Calculated properties

HSE06 run on cubic thallium magnesium trifluoride (TlMgF₃) (Pm-3m, no. 221) finished: net spin moment = 0.00 μB/atom
r2SCAN run on TbTh31 (Pm-3m) (remark: 4f moments left out) finished: net spin moment = 0.00 μB/atom
r2SCAN+rVV10 run on tetragonal CaCdSn₂As₄ (I-4, no. 82) finished: net spin moment = 0.00 μB/atom
r2SCAN run on cubic Ta₆MoFe (Pm-3, no. 200) finished: net spin moment = 0.00 μB/atom
r2SCANh run on Al15C8BiS8 (C2) finished: net spin moment = 0.00 μB/atom
HSE06 run on rock-salt baria finished: net spin moment = 0.00 μB/atom
r2SCAN run on NiAs-type manganese monoantimonide (P6₃/mmc, no. 194) finished: net spin moment = 1.86 μB/atom [experiment: saturation moment per atom = 1.75 μB]
HSE06 run on wurtzite-stannite Cu₂MgSiSe₄ finished: net spin moment = 0.00 μB/atom